Computed values

* YSeH in P-6m2, +0.5% biaxial strain in the (0001) plane: DFT (LDA) effective mass of electrons 0.26 m_0
* Y2Sc2GaN5 in C2/m, on the lattice of Y2Sc2InN5: SCAN effective mass of electrons 0.35 m_0